Simulation summary

Within DFT (r2SCAN), the (11-23) facet of AlAcSr [P63/mmc, No. 194] is found to have a surface energy per unit area of 0.74 J/m². Within DFT (r2SCAN), the (301) surface of TiAu4 [I4/m] is found to have a surface energy per unit area of 1.32 J/m². The (001) facet of Ga3N20O56As [I-4, No. 82] was studied in r²SCAN+rVV10 (remark: perhaps lowered by a distortion), where its surface energy per unit area equals 0.24 J/m². The (100) facet of ordered Mg0.75Zn0.25Te [Pmn21, No. 31] was studied in DFT (r2SCAN), where its surface energy per unit area equals 0.33 J/m².